DFT results

formula  symmetry  system  theory  remark  result
trigonal Pb5C4Ge  P3m1  at p = 1 GPa  PBEsol  -  electronic density of states near the Fermi level (within about 0.2 eV) 0.229 states/eV per atom
cubic SrGa3  Pm-3m  -  MS2  doubtful  electronic density of states near the Fermi level (within about 0.2 eV) 0.542 states/eV per atom; average v_F 7.775 10⁵ m/s
tetragonal TiNiAl2  I4/mmm  +4.5% strain along the [001] axis, no transverse cell relaxation  PBEsol  -  electronic density of states near the Fermi level (within about 0.2 eV) 1.083 states/eV per atom; average v_F 2.031 10⁵ m/s; largest on-site spin moment 0.004 μB
TiWCP  P-6m2  +1% uniaxial strain along [0001]  LAK  -  electronic density of states near the Fermi level (within about 0.2 eV) 0.385 states/eV per atom
trigonal Mo2ReS6  P3m1  at p = 1 GPa  PBE+D3(BJ)  -  electronic density of states near the Fermi level (within about 0.2 eV) 0.425 states/eV per atom; spin polarization P close to the Fermi level 11.31 %
cubic CoCu2  Fm-3m  -  WC  -  electronic density of states near the Fermi level (within about 0.2 eV) 1.748 states/eV per atom; average v_F 1.545 10⁵ m/s; spin polarization P close to the Fermi level -77.22 %; largest on-site spin moment 1.449 μB
monoclinic HfWSe2Te2  P2/m  -  PBEsol  doubtful: it relaxed to a cell whose proportions differ from the given one's by over 8%  electronic density of states near the Fermi level (within about 0.2 eV) 0.576 states/eV per atom
hexagonal Mn2SeTe  P-6m2  -  LDA  doubtful  electronic density of states near the Fermi level (within about 0.2 eV) 0.153 states/eV per atom
orthorhombic rhodium monogermanide (RhGe)  Pnma  ε_[100] = +2.4%, uniaxial  r²SCAN+rVV10  -  electronic density of states near the Fermi level (within about 0.2 eV) 0.434 states/eV per atom
La2CCl  R-3m  -  PBE  -  electronic density of states near the Fermi level (within about 0.2 eV) 0.394 states/eV per atom; average v_F 4.881 10⁵ m/s
monoclinic elemental selenium (Se)  C2/m  -  PBE  doubtful  electronic density of states near the Fermi level (within about 0.2 eV) 0.186 states/eV per atom
TaNb4C5  R-3m  on the lattice of TaNb4N5  PBEsol  -  electronic density of states near the Fermi level (within about 0.2 eV) 0.368 states/eV per atom
CuSb2GaS5  P3m1  -  rVV10  -  electronic density of states near the Fermi level (within about 0.2 eV) 0.173 states/eV per atom
trigonal TiSnSe4  P-3m1  under biaxial strain of +1.5% in the (0001) plane, other dimensions fixed  PBE+D3(BJ)  doubtful  electronic density of states near the Fermi level (within about 0.2 eV) 0.199 states/eV per atom
trigonal CdPbPCl  P3m1  -  rev-vdW-DF2  -  electronic density of states near the Fermi level (within about 0.2 eV) 0.256 states/eV per atom
monoclinic HfZrTi2Si4  Pm  -  PBE  -  electronic density of states near the Fermi level (within about 0.2 eV) 0.300 states/eV per atom
orthorhombic CSi5  Imm2  -  PBEsol  -  electronic density of states near the Fermi level (within about 0.2 eV) 0.076 states/eV per atom
monoclinic Sn2Si3Ge5  Cm  -1.2% isotropic strain within the (100) plane  PBEsol  doubtful  electronic density of states near the Fermi level (within about 0.2 eV) 0.031 states/eV per atom
rhombohedral PbZrCSe  R3m  -  LDA  doubtful  electronic density of states near the Fermi level (within about 0.2 eV) 0.281 states/eV per atom
trigonal PbGe2SnTe5  P3m1  at p = 0.5 GPa  WC  doubtful  electronic density of states near the Fermi level (within about 0.2 eV) 0.496 states/eV per atom
rhombohedral NbBSi2  R3m  under biaxial strain of +3% in the (0001) plane, other dimensions fixed  PBEsol  -  electronic density of states near the Fermi level (within about 0.2 eV) 0.454 states/eV per atom; average v_F 5.020 10⁵ m/s; E(ε) − E(0) 24.04 meV atom⁻¹; mean in-plane stress σ_∥ (positive = tensile) 9.119 GPa
A15 Mo3Pt  Pm-3n  -  PBEsol  -  electronic density of states near the Fermi level (within about 0.2 eV) 1.011 states/eV per atom
trigonal PtSeTe  P3m1  -  LDA (VWN)  -  electronic density of states near the Fermi level (within about 0.2 eV) 0.346 states/eV per atom; average v_F 5.239 10⁵ m/s
MoSeTe  -  nanosheet, biaxial strain ε_∥ = -1.5%  LDA  doubtful  electronic density of states near the Fermi level (within about 0.2 eV) 0.199 states/eV per atom